At the HSE06 level, substitutional N on the O site neighboring substitutional Si on the Al site in alpha-aluminum oxide (charge -1, spin 1/2, about C1 symmetry, nucleus: O with 1 Si at 1.76 Å and 3 Al at 1.88 to 2.07 Å, 1.76 Å from the atom with the most spin, mean of 2 alike) (remark: this charge is never the stable one) shows a principal component of A(¹⁷O) with the smallest absolute value of -93.5 MHz, a ¹⁷O A-tensor eigenvalue of intermediate magnitude of -94.2 MHz, a largest-magnitude principal value of the ¹⁷O hyperfine tensor of -117 MHz and a core correction A$_{1c}$ to the ¹⁷O Fermi-contact hyperfine coupling of 4.37 MHz.

At the r2SCAN-D4//ωB97X-D3(BJ) level, the gas-phase ion-pair formation e⁻ + Hf(NHMe)(NMe2)3 → Hf(NMe2)3⁺ + NHMe⁻ + e⁻ (remark: not checked against measurements) shows a thermochemical reaction threshold ΔE(0 K) of 9.05 eV.